Calculated properties

formula  theory  remark  inter-site SD of the energy change on going from the hydride to a hydroxyl beside two trapped electrons at net charge -1 [eV]
interstitial H in amorphous In-Si oxide (In:Si = 5:1)  DD-PBE0  a learned potential made the glass; not checked against measurements; some of its traps are shallow in r2SCAN, and may ionise in a larger cell  0.41